r2SCAN+rVV10 on rescaled r2SCAN geometries run on orthorhombic dinickel silicide (space group Pnma), S at a vacancy trap on the Ni sublattice, S at V_Ni, lowest-energy of the inequivalent Ni sites, CN = 8 Ni, one Si shifted from its own sublattice to an Ni site, E_f of V_Ni included, μ_S from S2 gas, μ_Ni from pure Ni (remark: not checked against measurements) finished: energy of solution ΔE_sol (ZPE not included) = 2.44 eV, solution energy with zero-point vibrational energy (ZPVE) evaluated at the r2SCAN level = 2.48 eV
optB88-vdW//rev-vdW-DF2 run on bond scission of adsorbed CCHCHCHCO that gives CCHCHCHC* and O* on platinum (111) (remark: the same calculation in rev-vdW-DF2 missed its lab check) finished: activation energy from the adsorbed reactant = 2.20 eV
PBEsol on HSE06 geometries run on aluminum nitride, aluminum-site strontium, charge +2, spin 3/2, about Cs symmetry, nucleus: N with 4 Al at 1.85 to 1.91 Å, 2.78 Å from the atom with the most spin, mean of 2 alike (remark: the ground state is unsure; the sign means little, as η is near 1) finished: C_Q(¹⁴N) = 0.14 MHz
r2SCAN-D4/SMD//B3LYP-D4 run on OH⁻-mediated Ge–Si bond scission in the SiGe model cluster GeH2(SiH3)-SiH3 in water, adduct-free direct pathway, 1 M etchant, 4 added explicit waters (remark: this method missed its lab check; the change with temperature is unreliable; ωB97M-V's barriers for Ge and SiGe are far above those from measured etch rates) finished: log10 of the Eyring rate constant per bond (s⁻¹) at 80 °C and 1 M etchant = -7.1
DD-r2SCAN run on monoclinic gallium(III) oxide, nitrogen–hydrogen defect pair (N_O–H_i), oxygen site having 3 gallium neighbours, mean distance 1.91 Å, excess of spin-up over spin-down worth 1 μB at charge +3 and 0 μB at charge +2, charge +2 relaxed to a metastable form (remark: the pair isn't bound at some charges) finished: E(3+/2+) - E_VBM = 2.68 eV, E_CBM - E(3+/2+) = 2.86 eV
optB88-vdW on rev-vdW-DF2 geometries run on bare (100)-oriented MgO surface, ordered monolayer of the amine C8H19N (R-NH2 → RNH2*, R = octyl), 4.55 molecules/nm², 2 per cell (remark: this kind of calculation missed its lab check; such changes were mostly too negative) finished: surface-dipole contribution to the work function change on coating (vacuum-level step, no band bending) = -1.54 eV
r2SCAN+rVV10 run on Ca adatom on a free-standing 1T-PtSe2 monolayer containing a single top-layer Se vacancy, landing site for approach from below finished: electrons lost by Ca according to Bader charge analysis = 1.47 e, Hirshfeld atomic spin moment, Ca = 0.00 μ_B, total magnetisation = 0.0 μ_B, minimum Ca–Se distance = 2.72 Å, minimum Ca–Pt distance = 2.83 Å
B2GP-PLYP-D3(BJ)//ωB97X-D3(BJ) run on gas-phase dissociative electron attachment e⁻ + W(CO)5(NMe3) → W(CO)5⁻ + NMe3 (remark: not checked against measurements) finished: 0 K thermochemical limit for the reaction = -0.39 eV
r2SCAN run on amorphous indium-gallium oxide (1:2 In:Ga), O atom (bonded to 3 Ga; 2.59 Å from the defect) at an O vacancy with one H 3.4 Å away (charge +1; as H on metal; the missing O was bonded to 1 In and 3 Ga; the metals nearest to the vacant site are Ga at 1.8 Å, Ga at 2.0 Å, Ga at 2.2 Å, In at 2.7 Å and Ga at 3.3 Å) (remark: such values missed their lab check; a learned potential made the glass; the sign means little, as η is near 1) finished: C_Q (e²qQ/h) of ¹⁷O = -4.31 MHz, EFG tensor asymmetry = 0.93
binary-encounter-Bethe (BEB) theory on G0W0 levels//ωB97X-D3(BJ) run on gaseous InF2, name: indium difluoride (remark: this method missed its lab check) finished: maximum of the total ionization cross section σ_ion(E) for electron collisions = 6.67 Å²
HSE06 ΔSCF on r2SCAN geometries run on amorphous indium-gallium oxide (1:1 In:Ga), O atom (neighbours Ga at 1.94 Å (which has 5 O), Ga at 2.09 Å (6 O), In at 2.22 Å (5 O), In at 2.24 Å (6 O)), quenched, defect-free, sample ID 5 (remark: not checked against measurements; a learned potential made the glass) finished: O 1s XPS binding energy shift vs. the mean over O atoms in the defect-free film = 0.34 eV
r2SCAN run on amorphous gallium-zinc oxide (2:1 Ga:Zn), Ga atom (bonded to 4 O; 3.34 Å from the defect) at an O vacancy with one H 2.2 Å away (charge -1; as H on metal; the missing O was bonded to 2 Ga and 1 Zn; the metals nearest to the vacant site are Ga at 1.2 Å, Zn at 1.9 Å, Ga at 2.4 Å, Ga at 2.7 Å and Zn at 3.1 Å) (remark: not checked against measurements; a learned potential made the glass; metals trap two of the electrons; without the cell's charged background, about 0.2 eV higher per unit of positive charge; with the core hole its sign may differ) finished: initial-state contribution to the Ga 1s binding energy shift from the average over Ga atoms in the defect-free film = 0.24 eV, Ga 1s BE shift (initial state only, same atom, defective minus pristine) = 0.12 eV
r2SCAN run on GaAs (space group F-43m), P on As's site at the Ga core of the 30° Shockley partial, Burgers vector 1/6⟨112⟩, line along ⟨110⟩, glide plane (111), core structure: glide set, with its core atoms paired along the line, one defect per 16.0 Å of line finished: distance between phosphorus and its closest atom in the bulk, charge 0 = 2.39 Å, Löwdin charge of P in the bulk, charge state 0 = -0.07 e, V_rel in bulk (charge state 0) = -5.4 Å^3
PBEsol run on OH-terminated α-cristobalite SiO2(101) with 4.9 single Si-OH groups per nm², band of the O-H stretch of weakly hydrogen-bonded OH bonded to Si (the higher in wavenumber of 2 such; one mode per cell) at the reacting site before the step O-HfBr3* + NH3 → O-HfBr2(NH2)* + HBr (earlier: HfBr4 binds at O-H and loses Br as HBr), 1.6 nm² surface cell (remark: not checked against measurements; rough, from few k-points) finished: IR intensity per cell summed over both in-plane directions = 440 km/mol
HSE06 run on HZO (space group Pc), aluminum–carbon defect pair (Al_Hf–C_O), polar orthorhombic phase, Hf and Zr in alternate (001) planes, charge 0, spin 1/2, on the O site with 2 Hf and 1 Zr at a mean 2.11 Å, about C1 symmetry, nucleus: Zr with 7 O at 2.03 to 2.78 Å and 1 C at 2.31 Å, 2.31 Å from the atom with the most spin (remark: the isotropic part lacks core polarization) finished: b(⁹¹Zr) (axial hf coupling, A∥ = a + 2b) = -0.70 MHz
RPBE//rev-vdW-DF2 run on reaction CoCp(CO)2* → CoCp(CO)* + CO* on Si-terminated CoSi2(111) precovered with 6.1 I per nm², supercell area of 1.49 nm² (remark: the layer rearranges into a higher form than its reference, and a lower one may exist; the search may have missed a lower arrangement of the layer; the reactant is unbound in this method, so this means little) finished: activation energy from the adsorbed reactant = 3.69 eV